Q: What does r2SCAN give for zincblende Ge₀.₅Si₀.₅ (space group F-43m, #216)?
A: The density is 3.92 g/cc, the E_compound − E_competing phases is 14 meV atom⁻¹ and the energy of cohesion is 4.26 eV per atom.

Q: What does r2SCAN give for SrCa2Sc4O9 (space group R32)?
A: The density is 3.89 g/cc and the energy of cohesion is 6.51 eV per atom.

Q: What does r2SCAN+rVV10 give for AuAg₃S₂ (space group R-3m, #166) (spin polarization neglected)?
A: The density is 5.81 g/cc and the energy of cohesion is 3.21 eV per atom.
Experimentally, AuAg3S2 (uytenbogaardtite, R-3c) has a density of 8.45 g/cm³ (calculated from cell, X-ray).

Task: estimate the r2SCAN+U result for GeMoO₂ (space group P2/c, #13).
Answer: density 6.15 g/cc, E_compound − E_competing phases 210 meV atom⁻¹ and density of states at the Fermi level 0.14 per eV per atom

Task: estimate the r2SCAN result for Sn₃ZnZr₅ (space group P6₃/mcm, #193).
Answer: density 7.59 g/cc, E_compound − E_competing phases -50 meV atom⁻¹, energy of cohesion 5.03 eV per atom and density of states at the Fermi level 0.67 per eV per atom

Q: What does r2SCAN give for In₂Ba₃O₅F₂ (space group I4/mmm, #139)?
A: The density is 6.29 g/cc, the E_compound − E_competing phases is 10 meV atom⁻¹ and the energy of cohesion is 5.03 eV per atom.

Task: estimate the r2SCAN result for Rh₃V₁₃ (space group Pm-3m, #221).
Answer: density 7.65 g/cc, E_compound − E_competing phases 20 meV atom⁻¹, energy of cohesion 5.08 eV per atom and density of states at the Fermi level 0.42 per eV per atom

Q: What does r2SCAN give for MnSmSi (space group P4/nmm, #129)?
A: The density is 6.38 g/cc, the E_compound − E_competing phases is -56 meV atom⁻¹ and the density of states at the Fermi level is 0.27 per eV per atom.